Formula, Symmetry, Functional, Calculated least direct gap [eV], Calculated band gap with spin-orbit coupling [eV], Density [g/cm³], Energy above competing phases [meV/atom]
Ag₂HgGeSe₄, I-42m, HSE06+D3, 0.60, 0.51, 6.57, 23